First-principles data

compound  functional  Ea from the adsorbed reactant [eV]  energy of the activated complex relative to the reactant in the gas phase [eV]
dissociation of adsorbed SiCl₂I₂ into adsorbed SiClI₂ and Cl on Mo/Si-terminated tetragonal MoSi₂(110)  RPBE//rev-vdW-DF2  0.27  -0.87
CH₃NH₂* decomposition to CH₂NH₂* + H* on the Si termination of C49-TiSi₂(021) in the a < c < b cell setting  RPBE//rev-vdW-DF2  1.57  1.05